Simulation summary

Crystal; Space group; Case; Functional; Remark; Result
CrB-type BaPb(0 0 1) surface; -; film thickness 12.0 Å; PBEsol; -; workfunction 2.97 eV
NiBr2; -; Te_Br center in a sheet, 1-in-24 replacement; LDA; doubtful: it includes the strain energy of another functional's geometry; substitution energy E_sub 1.74 eV
Ti2P; P31m; Sb substituting for P (site 2 of 2), 1 in 9; PBE; doubtful: it includes the strain energy of another functional's geometry; substitution energy E_sub 2.25 eV
AlIn2GaO6; P-6m2; V_O× center (next to 1 Ga and 3 In), 40-atom simulation cell; PBE; -; "average outward displacement of the defect's nearest neighbors -0.002 Å; maximum host-atom displacement Δr_max 0.188 Å"